NiPt$_2$Ag (R3m) by r2SCAN meta-GGA -> CIE L* 83, CIELAB a* 2, color parameter b* 5, colour coordinate C* (CIELAB) 6
SrPdGa (Pbcm) by r2SCAN meta-GGA -> orbital-resolved DOS at E$_F$ for Sr 4d (eV⁻¹ per Sr atom) 0.36, orbital-resolved DOS at E$_F$ for Pd 4d (eV⁻¹ per Pd atom) 0.13, orbital-resolved DOS at E$_F$ for Ga 4s (eV⁻¹ per Ga atom) 0.060, orbital-resolved DOS at E$_F$ for Ga 4p (eV⁻¹ per Ga atom) 0.39